First-principles data

Compound  Space group  Theory  Result
RaCdF4  Cmc21  r²SCAN  energy separation between the two highest valence bands 0.00 eV
LaAs3O9  Cmcm  r²SCAN shifted to the HSE06 gap  refractive index n (λ → ∞) 1.99; high-frequency dielectric constant ε_∞ 3.98; real part of the complex refractive index at 589 nm 2.04; optical birefringence (λ → ∞) 0.069; birefringence at 589 nm 0.065; constringence 32
Rb3HBrCl  P21/m  r²SCAN+rVV10 shifted to the HSE06 gap  refractive index n (λ → ∞) 1.58; high-frequency dielectric constant ε_∞ 2.50; real part of the complex refractive index at 589 nm 1.61; optical birefringence (λ → ∞) 0.009; birefringence at 589 nm 0.010; constringence 31
Fr2WF7  C2/c  r²SCAN+U  calculated bandgap energy 2.17 eV
LiAgCu2Br4  I-42m  r²SCAN+rVV10  average Bader volume of Li 3.8 Å^3; average Bader volume of Ag 24.0 Å^3; average Bader volume of Cu 15.8 Å^3; average Bader volume of Br 33.8 Å^3
Ca2ScNbO6  C2/m  r²SCAN  ΔH_f -3.40 eV per atom
NiRuAl2  Fm-3m  r²SCAN  Re(ε) at 633 nm -0.25; dielectric loss factor ε″ at 633 nm wavelength 15
Ag2In3  P-3m1  r²SCAN  volume per atom 22.9 A^3/atom
SrSc2Pt2  I4/mmm  r²SCAN  maximum ρλ over the transport axes 26.9 ×10⁻¹⁶ Ω m²
BaNiRhAs2  I-4m2  r²SCAN  ΔH_f -0.80 eV per atom
Ti2FeAu  P4/mmm  r²SCAN  Ti 3d PDOS per atom integrated over occupied states 2.9; centre of gravity of the occupied Ti 3d states with respect to the Fermi energy -2.02 eV; Fe 3d PDOS per atom integrated over occupied states 6.8; centre of gravity of the occupied Fe 3d states with respect to the Fermi energy -2.31 eV; Au 5d PDOS per atom integrated over occupied states 9.6; centre of gravity of the occupied Au 5d states with respect to the Fermi energy -5.39 eV
ZrCo2Zn  Fm-3m  r²SCAN  density of states at the Fermi level 0.42 per eV per atom